Calculated properties

Crystal; System; Method; Remark; Result
surface reaction in which adsorbed Ir(hfac) on Ir(100) yields Ir(CF3C(O)CC(CF3)O)* and H*; hfac: hexafluoroacetylacetonate; RPBE//rev-vdW-DF2; this method puts whole depositions too far uphill; energy change of the surface reaction, each species adsorbed on its own -0.43 eV
amorphous In-Ga oxide (In:Ga = 2:1); "O atom (bonded to 1 In and 2 Ga; 3.41 Å from the defect) at interstitial H (charge +1; as a hydroxyl; nearest metals Ga at 2.4 Å, In at 2.6 Å, Ga at 2.8 Å, Ga at 2.9 Å and In at 3.0 Å)"; DFT (r2SCAN); "not checked against measurements; a learned potential made the glass; without the cell's charged background, about 0.2 eV higher per unit of positive charge; with the core hole its sign may differ"; "O 1s binding energy shift in the initial-state approximation, relative to the O mean in the pristine film 0.19 eV; initial-state chemical shift of the O 1s XPS binding energy from the same atom's defect-free value 0.26 eV"